{"formula": "BaH5B", "sg": "P63mc", "case": "wavelength: 1064", "xc": "crystal optics for second-harmonic generation (r²SCAN's bands, shifted to HSE06's gap)", "walk-off angle ρ for the best phase-matched direction at 1064 nm [degrees]": 3.1, "birefringence (λ = 1064 nm)": 0.092, "shortest wavelength generated by phase-matched frequency doubling [nm]": 387}